The band of the O-H stretch of hydrogen-bonded OH bonded to Si (mixed with the O-H stretch of weakly hydrogen-bonded OH bonded to Hf and Si; the lower in wavenumber of 2 such; one mode per cell) at the reacting site after the step O-HfCl3* + HCOOH → O-HfCl2(O2CH)* + HCl (earlier: HfCl4 binds at O-H and loses Cl as HCl) on OH-terminated α-cristobalite SiO2(101) with 4.9 single Si-OH groups per nm² (A_cell = 1.6 nm²) was studied in rev-vdW-DF2 (remark: the product may have lower forms), where its mean length of the bonds involved in the stretch equals 0.983 Å.